With HSE06, we obtain for oxygen substituting for sulfur in a free-standing black-phosphorus-like puckered GeS monolayer a stable defect charge q (EF = midgap) of 0.00 e and a q of the only stable charge state of 0.00 e.
With DD-PBE0 on r2SCAN geometries, we obtain for an excess Cu atom in non-crystalline Ta2O5 (+2 charge state, average over supercells) (remark: not checked against measurements; a learned potential made the glass) an Em for migration 10 Å away from the lowest-energy site of 1.63 eV.
Calculations on interstitial N (N_i) in m-hafnium dioxide (C1 geometry, q = +2) with r2SCAN yield a mean N–O distance (defect N to 2 O neighbours) of 1.372 angstrom and a total magnetic moment (spin contribution) of 1 Bohr magnetons.
With ωB97X-D3(BJ), we obtain for gaseous hfac⁺ (singlet, rearranged, cation of: the neutral radical of the hexafluoroacetylacetonato ligand) (remark: the ion is at best metastable) a minimum Hirshfeld charge on a single O atom of -0.12 e, a max. Hirshfeld charge on one O atom of 0.07 e, a minimum Hirshfeld charge on a single F atom of -0.05 e and a max. Hirshfeld charge on one F atom of -0.02 e.
Calculations on a Ni substitutional on In (NiIn) in c-indium sesquioxide (charge 0, spin 1/2, on the In site with 6 O at a mean 2.18 Å, about Ci symmetry, nucleus: In with 6 O at 2.11 to 2.25 Å, 3.79 Å from the atom with the most spin, mean of 2 alike) with DD-PBE0 on HSE06 geometries (remark: the isotropic part lacks core polarization) yield an isotropic hyperfine coupling constant a_iso for ¹¹⁵In of 20.0 MHz and an axial component of the ¹¹⁵In hyperfine tensor, (A∥ − a_iso)/2 of -0.21 MHz.
Calculations on a freestanding ZrO2 membrane with (111) faces and 5 cation layers, derived from the monoclinic P21/c polymorph (bare 1×2 slab) with r2SCAN+rVV10 (remark: not checked against measurements) yield an avg. bond length of surface O (CN = 2) of 2.01 angstrom, an average Bader charge on surface O atoms bonded to 2 cations of -1.26 e, an avg. bond length of surface O (CN = 3) of 2.16 angstrom, an average Bader charge on surface O atoms bonded to 3 cations of -1.34 e, an avg. bond length of surface O (CN = 4) of 2.22 angstrom and an average Bader charge on surface O atoms bonded to 4 cations of -1.35 e.
With r2SCAN-D4//ωB97X-D3(BJ), we obtain for the AsOBr + O⁺ + 2e⁻ channel in the electron ionization of gas-phase AsO2Br (remark: not checked against measurements) a thermochemical threshold Eth(0 K) of 16.70 eV.
Calculations on the reaction [CH2O]* + Mo(NtBu)2(NMe2)2 → NMe2* + [CH2O]Mo(NtBu)2(NMe2)* (Mo(NtBu)2(NMe2)2 = bis(tert-butylimido)bis(dimethylamido)molybdenum) at a full inhibitor layer of trimethoxy(propyl)silane (bound by Si(nPr)(OMe)3 → SiC5H13O2* + CH2O* + ½ H2; 2.0 per nm²) on clean (110) surface of tungsten (1.48 nm² slab cell, gas phase at 10 Pa) with transition-state theory on optB88-vdW//r2SCAN+rVV10 (remark: not checked against measurements; an unconfirmed saddle; with estimated vibrations) yield an Ea(from adsorbed state, 250 °C) in the Arrhenius rate law of 2.45 eV, a common logarithm of the forward reaction rate coefficient (per second, from the adsorbed state) at 250 °C of -14.3, a log10 of the reverse rate constant in s⁻¹ at 250 °C of 7.7 and a lg(rf / s⁻¹) per site, reverse reaction excluded, T = 250 °C of -19.7.
With PBEsol, we obtain for a single Cu adatom on Ru(0001) with Ag in a quarter of its top layer (remark: the added element's arrangement is assumed) a d_min(adatom–Ru) at the saddle point of the lowest-energy hopping path of 2.34 angstrom, a zTS − z_top(clean) for the lowest-barrier hop of 1.73 angstrom, a q_Bader at the saddle point of the easiest hop of 0.10 e and an abs(ms) of the adatom from Hirshfeld partitioning, saddle point of the lowest-barrier hop of 0.00 Bohr magnetons.
Calculations on O2 adsorbate on RuAl(100), Al-terminated with detailed balance with unit sticking on optB88-vdW//rev-vdW-DF2 (remark: the same calculation in rev-vdW-DF2 missed its lab check on binding energies) yield a log10 of the rate constant for desorption in s⁻¹ at 200 °C of -21.8, a log10 of the rate constant for desorption in s⁻¹ at 300 °C of -15.2 and a log10 of the rate constant for desorption in s⁻¹ at 400 °C of -10.7.
With r2SCAN+rVV10, we obtain for a freestanding (010)-oriented antipolar Pbca Hf0.5Zr0.5O2 thin film with a thickness of 2 cation layers (indices based on a 10.0 × 5.2 × 5.1 Å unit cell, layered Hf/Zr ordering, bare surfaces) (remark: not checked against measurements; the film left that phase as it relaxed, and what it became depends on the search) an effective coordination number in cation layer 1, counted from the surface with the higher vacuum level of 5.2 and an effective coordination number in cation layer 2, counted from the surface with the higher vacuum level of 5.3.
Calculations on the etch step (*Si)3Si(NH2) + HCl(g) → (*Si)2SiCl(NH2) + *SiH (HCl breaking the Si-Si back bond) on Si(111):H (1 H per top Si) (A_cell = 1.15 nm²) with HSE06-D3(BJ)//r2SCAN+rVV10 (remark: r2SCAN+rVV10 missed its lab check on barriers; a lower path may exist) yield an intrinsic activation barrier (referenced to the adsorbed reactants) of 1.78 eV, a ΔE‡ measured from the separated reactants of 1.39 eV and an Ea,rev of 1.30 eV.
Calculations on B on Si's site next to C on Si's site in β-Si3N4 (P63/m) (in its lowest form at each charge) with r2SCAN (remark: the pair may not be bound; its two charges lie on unlike sites or axes; not checked against measurements) yield a (0/-1) thermodynamic transition level above the valence band edge of 0.94 eV, a rate of change with pressure of ET − EV for the (0/-1) level of -39 meV/GPa and a pressure coefficient of EC − ε(0/-1) of 54 meV/GPa.
With optB88-vdW//rev-vdW-DF2, we obtain for TiBr4* + Al* → TiBr3* + AlBr* on Al-terminated Al3Ti(110) (remark: this method puts whole depositions too far uphill; the program warned about an electronic state) a reaction energy for separately adsorbed reactants and products of -0.04 eV.
Calculations on an O atom (bonded to 2 Ga and 1 Zn; 3.64 Å from the defect) at interstitial H (charge +1; as a hydroxyl; nearest metals Ga at 2.5 Å, Zn at 2.5 Å, Zn at 2.9 Å, In at 3.1 Å and In at 3.4 Å) in low-density amorphous InGaZnO4 (5.24 g/cm³) with r2SCAN (remark: not checked against measurements; a learned potential made the glass; without the cell's charged background, about 0.2 eV higher per unit of positive charge; with the core hole its sign may differ) yield an initial-state ΔBE(O 1s) vs. the O mean in the defect-free film of 0.16 eV and an initial-state chemical shift of the O 1s XPS binding energy from the same atom's defect-free value of -0.06 eV.
With r2SCAN+rVV10 + harmonic transition-state theory on rescaled r2SCAN geometries and vibrations, we obtain for S interstitial migration in molybdenum (Im-3m) (S2 pressure of 1 bar, dilute limit assumed, compound phases excluded) (remark: not checked against measurements; the barrier differs much at the rougher settings that chose the path) a base-10 logarithm of the permeability in atoms per meter per second at 100 °C of -31.4, a base-10 logarithm of the permeability in atoms per meter per second at 400 °C of -10.0 and a base-10 logarithm of the permeability in atoms per meter per second at 800 °C of 0.0.
With B2GP-PLYP-D3(BJ)//ωB97X-D3(BJ), we obtain for gaseous CrMe2 (name: dimethylchromium) (remark: not checked against measurements) an ionization energy without geometry relaxation of 7.98 eV, an adiabatic ionisation potential (AIP) for forming the rearranged cation of 6.14 eV, an EA (vertical) of 0.23 eV, an adiabatic EA of 0.95 eV and an anion VDE of 1.44 eV.
With a collision-limit estimate on ωB97M-V//PBE0-D3(BJ), we obtain for the gas-phase reaction AuMe(thf) → AuMe + THF (thf: tetrahydrofuran) (remark: not checked against measurements) a log10 k∞ (s⁻¹), upper bound, 200 °C of 8.0, a log10 k∞ (s⁻¹), upper bound, 300 °C of 9.6 and a log10 k∞ (s⁻¹), upper bound, 400 °C of 10.8.
Calculations on a free-standing (11-20) film of 6 cation layers cut from α (corundum, R-3c) Ga2O3 (indexed on a 5.0 × 5.0 × 13.4 Å cell, with 4 H2O taken up on each face per 39 Å² cell) with one-shot HSE06 on r2SCAN+rVV10 orbitals and geometries (remark: not checked against measurements; some molecules are loosely bound and turn easily; sensitive to the arrangement of H) yield an ionization energy shift with respect to the bare film (referenced to the bulk band edge, average of both faces) of -1.04 eV.
Calculations on the reaction Zr(PMe3)* + PMe3(g) → Zr(PMe3)2* at a top Zr atom (originally bonded to 6 F) on (-111) surface of β-ZrF4 (1.80 nm² slab cell) with r2SCAN+rVV10 (remark: not checked against measurements; a state may be metastable) yield an energy of reaction for ligand uptake of -0.68 eV.
With RPBE//r2SCAN+rVV10, we obtain for the reaction Ru(dmpd)2 → C14H21Ru* + H* (by C-H scission; Ru(dmpd)2 = bis(2,4-dimethylpentadienyl)ruthenium) on bare C54-TiSi2(001) (1.57 nm² cell) (remark: r2SCAN+rVV10 missed its lab check on barriers; a higher saddle may lie on the way; other bonds change too; the slab has a lower form) a transition-state energy referenced to the reactants at infinite separation of 0.22 eV.
With RPBE on r2SCAN geometries, we obtain for vacancy-mediated migration of Co in zirconium (P63/mmc) (Zr-site substitutional–vacancy pair, vacancy also on the Zr site) (remark: not checked against measurements; a lower path may be missing) a migration energy for three-dimensional diffusion of 0.69 eV and a highest saddle-point energy for solute jumps, relative to the most stable solute–vacancy pair of 0.69 eV.
Calculations on the gas-phase TS for HfCl4 + Si(OH)(CH3)(OSiH3)2 → Hf(OSi(CH3)(OSiH3)2)Cl3 + HCl (singlet path; second reactant: a molecular model of a silanol beside a methyl; surface modeled: a low-k organosilicate) with ωB97X-D3(BJ) (remark: another of the model's groups binds in the highest saddle, which may lie too low) yield a r(Hf–Cl) for the bond being broken of 2.77 angstrom, a bond order (Mayer) of the Hf–Cl bond undergoing cleavage of 0.40, a r(H–O) for the bond being broken of 1.45 angstrom, a bond order (Mayer) of the H–O bond undergoing cleavage of 0.20, a length of the forming Hf–O bond of 2.10 angstrom and a BO_Mayer(Hf–O) of the forming bond of 0.68.
With r2SCAN+rVV10, we obtain for a wurtzite GaN(0001) film sandwiched between N-terminated TiN(111) electrodes under short-circuit conditions (film: 8 cation layers, single domain, electrodes: cubic (B1) TiN strained to film, interfaces: abrupt) (remark: not checked against measurements) a bulk-averaged out-of-plane polar cation–anion offset Δz_bulk of 0.64 angstrom.